Calculated properties

O-vacancy defect in an a-Ga-Zn-O film composition of Ga:Zn = 5:1 (atomic), average of O sites with first-shell composition Ga1Zn2 | r2SCAN (remark: a learned potential made the glass; not checked against measurements) | ΔE_site relative to the average oxygen site (charge +2): -0.41 eV
bare wurtzite ZnO(10-10) surface, N atom (in C9H24HfN3; bonded to 2 C and Hf, and to Zn of the surface; one of 2 alike) of the adsorbed product of the step Hf(NEtMe)4 → Hf(NEtMe)3* + NEtMe*, surface coverage 0.75 nm⁻² | r2SCAN on r2SCAN+rVV10 geometries (remark: the product may have lower forms) | N Bader charge (ground state): -1.23 e | atoms-in-molecules (AIM) charge on N with the core vacancy present and its charge counted: -1.19 e | increase in the adsorbate's Bader electron population with the core hole (an overestimate of the charge transfer): 0.26
a Si dangling bond (backed by three O) near the interface of nitrided SiO2 on Si(110), 6.1 Å into the amorphous SiO2 from interface 1, Fermi level at the VBM of Si, against H2 molecules | HISS (remark: one site in one model; not checked against measurements) | formation energy relative to the H-passivated site (q = +1): 1.44 eV | formation energy relative to the H-passivated site (q = 0): 2.02 eV | formation energy relative to the H-passivated site (q = -1): 4.53 eV
4-atom silver cluster on the (111) surface of platinum, lowest-energy structure found, unreacted with the surface | r2SCAN+rVV10 (remark: this method missed its lab check; the program warned about an electronic state) | average adatom–adatom binding energy per atom of the cluster, isolated-adatom reference (positive = attractive): 0.11 eV | adatom detachment energy (one atom, final state an isolated adatom): 0.20 eV | energy per atom relative to the bulk metal: -0.01 eV | energy released per atom on forming the adsorbed cluster from free gas-phase atoms (positive if exothermic): 3.18 eV | fragmentation energy, N → 2 + 2 atoms, both fragments adsorbed: 0.38 eV
gas-phase reaction In(NEtMe)3 → In(NEtMe)2 + NEtMe | a collision-limit estimate on ωB97M(2)//PBE0-D3(BJ) (remark: not checked against measurements) | upper bound on log10(k∞/s⁻¹) at 200 °C: -5.8 | upper bound on log10(k∞/s⁻¹) at 300 °C: -1.3 | upper bound on log10(k∞/s⁻¹) at 400 °C: 1.9
a-HfO2 (6.7 OH/nm²), Mo atom (in Cl4MoO; bonded to O and 4 Cl, and to O of the surface) of reacted MoOCl4 (split into Cl3MoO (on O) and Cl (on Hf)), surface coverage 0.84 nm⁻² | r2SCAN ΔSCF on r2SCAN+rVV10 geometries (remark: its lab check passed, but had no case like this; one small patch, and a learned potential made the glass; its calibration, in a metal, may not carry over; other products may be lower; less sure, as electrons probably drifted into a level that the hole pulls down; functionals disagree widely; less sure for a transition metal in a compound) | Mo 3d5/2 XPS binding energy referred to the vacuum level of the surface before adsorption and calibrated to a single measured peak: 237.31 eV
W (110), bare, reaction [C5H4N]* + Mo(NtBu)2(NMe2)2 → NMe2* + [C5H4N]Mo(NtBu)2(NMe2)* (Mo(NtBu)2(NMe2)2 = bis(tert-butylimido)bis(dimethylamido)molybdenum) at a full inhibitor layer of pyridine (bound by pyridine → C5H4N* + ½ H2; 4.7 per nm²), supercell area 1.48 nm², p_gas = 10 Pa | transition-state theory on rev-vdW-DF2//r2SCAN+rVV10 (remark: not checked against measurements; from a constrained structure, not a true saddle; with estimated vibrations) | Arrhenius activation energy referenced to the adsorbed state at 250 °C: 5.49 eV | log10 of the first-order rate constant for reaction of the adsorbed species, in s⁻¹, at 250 °C: -43.6 | log10 of the fraction of impinging molecules that react at 250 °C: -58.4
vacant Si site near the boundary between HfO2 and a Si(001) substrate, Si side of interface 1 (upper Si(001) face adjoining HfO2), depth 1.7 Å, site with 4 Si neighbors | HSE06 (remark: one site in one model; includes a wider rearrangement of the stack; not converged with the cell's size; this method missed its lab check; includes rebonding) | mass-weighted structural difference between the equilibrium geometries in charge states +1 and -1: 18.9 amu^½ Å
amorphous In-Zn oxide (In:Zn = 5:1), O atom (bonded to 3 In and 1 Zn; to 3 In without the defect; 3.64 Å from the defect) at interstitial H (charge -1; as a hydroxyl; nearest metals In at 2.4 Å, In at 2.6 Å, In at 2.6 Å, In at 2.9 Å and In at 3.0 Å) | LAK on r2SCAN geometries (remark: such values missed their lab check; a learned potential made the glass; it may ionize in a larger cell; metals trap two of the electrons, and in HSE06 such forms are almost never as stable as charge +1; includes a lasting rearrangement of the glass) | ¹⁷O quadrupole coupling constant (C_Q): 3.18 MHz
[Pb(NO3)(OH)(H2O)3] species in an aqueous medium, pentagonal pyramidal, singlet, ligand bound by 2 O; ligand, in any protonation state: nitrate | ωB97M-V/SMD//B3LYP-D4 with 12 explicit outer waters | total charge on the outer waters from IAO population analysis: 0.00 e
(Y,Nb)-codoped HfO2 in the non-polar Pbcn phase, with Y on 12.5% and Nb on 12.5% of cation sites, fully relaxed, single Hf24Y4Nb4O64 SQS | PBEsol (remark: not checked against measurements) | shortest lattice parameter of the pseudocubic cell: 4.937 Å | intermediate pseudo-cubic cell parameter: 5.209 Å | longest pseudocubic axis: 5.713 Å
In2O3 (Ia-3) with H on 4.17% of the O sites (1.9×10²¹ cm⁻³), periodic array of neutral dopants, at the undoped r2SCAN lattice, no spin-orbit coupling | TASK on r2SCAN geometries (remark: the same calculation in HSE06 missed its lab check; the Fermi level is uncertain) | Fermi level position above the VBM: 4.192 eV | increase in the optical gap ΔE_g,opt: 1.557 eV